DFT-r2SCAN predicts that the Σ41 (540)[001] symmetric tilt grain boundary in CsCl-type IrAl (remark: not checked against measurements) has an ideal brittle fracture energy of the perfect lattice on the GB planes of 4.30 J/m2.